First-principles data

compound; space group; case; functional; remark; result
Lu2Au2Sn; P42/mnm; (101) surface, 10.5 Å film; PBEsol; doubtful: this method may have relaxed the cell to another structure than the given one; workfunction 3.55 eV
In3GaAl4P8; P3m1; Zn substituting for Ga, 1 in 4; HSE06; -; "computed width of the largest electronic gap close to EF 1.926 eV; computed energy gap between occupied and unoccupied states 0.000 eV"
intermetallic Zr2AuAg; P4/mmm; -; r²SCAN; -; mean atomic volume 19.7 Å³ per atom
intermetallic Pt2AgCu4; R3m; -; EAM (force field); -; "C44 32.96 GPa; Poisson's ratio (Voigt–Reuss–Hill average) 0.371; longitudinal sound speed in the polycrystalline material 3.796 km/s; polycrystalline shear wave velocity 1.718 km/s; Debye temperature ΘD from the average sound velocity 243.6 K"